Calculated properties

[ωB97M-V//ωB97X-D3(BJ)] gaseous Ru(OH), name: hydroxoruthenium (remark: not checked against measurements; unsure, as CCSD(T) disagrees; not a one-electron transition, so may not be a spectrum's first strong band): vertical electron affinity = 0.72 eV
[CCSD(T)//ωB97X-D3(BJ)] gaseous Ru(OMe), name: methoxoruthenium (remark: not checked against measurements; not a one-electron transition, so may not be a spectrum's first strong band): vertical electron affinity = 1.02 eV
[ωB97M-V//ωB97X-D3(BJ)] gaseous TaBr, name: tantalum monobromide (remark: not checked against measurements; a ground state's spin is unsure; not a one-electron transition, so may not be a spectrum's first strong band): vertical electron affinity = 1.12 eV
[CCSD(T)//ωB97X-D3(BJ)] gaseous AsH2I, name: iodoarsine (remark: not checked against measurements; probably a little low, as the bonds to iodine come out too short): vertical electron affinity = 0.20 eV, anion vertical detachment energy = 2.09 eV
[r²SCAN-D4//ωB97X-D3(BJ)] gaseous SiF2, name: silicon difluoride (remark: not checked against measurements): vertical electron affinity = 0.37 eV, anion vertical detachment energy = 0.65 eV
[B2GP-PLYP-D3(BJ)//ωB97X-D3(BJ)] gaseous NbI2, name: niobium diiodide (remark: not checked against measurements; probably a little low, as the bonds to iodine come out too short): vertical electron affinity = 1.66 eV, anion vertical detachment energy = 1.97 eV
[PBE0-D3(BJ)//ωB97X-D3(BJ)] gaseous Si(O)HBr, name: bromohydridooxosilicon (remark: not checked against measurements): vertical electron affinity = 0.36 eV, adiabatic electron affinity = 1.51 eV, anion vertical detachment energy = 2.57 eV
[ωB97M-V//ωB97X-D3(BJ)] gaseous Ni(CO)2(PH3), name: dicarbonyl(phosphine)nickel (remark: not checked against measurements; the double hybrid and the other functionals disagree): vertical electron affinity = 0.23 eV